Simulation summary

Calculations on the (100) surface of V5Al [Cmmm] (6.4 Å film) with BEEF-vdW yield a work function of 5.0 eV.
With DFT-LDA, we obtain for vanadium substituting for chromium in scandium chromium oxide ScCrO4 [No. 141] (1 of 6 replaced) a density of states within about 0.4 eV of the Fermi level of 0.357 states/eV per atom, a spin polarisation near the Fermi level of 80.63 %, a net spin moment of the cell of 4.749 μB and a largest spin moment on one atom of 0.819 μB.
Calculations on a neutral arsenic-site vacancy (site 2 of 5) in GaAl5PAs5 [No. 25] (24 atoms/cell) with MGGAC yield a calculated widest gap near the Fermi level of 1.151 eV and a calculated gap between filled and empty levels of 0.000 eV.
Calculations on the (001) surface of yttrium antimonide Y2Sb [No. 62] (t_film = 14.4 Å) with r2SCAN meta-GGA yield a surface energy of 1.0 J/m2.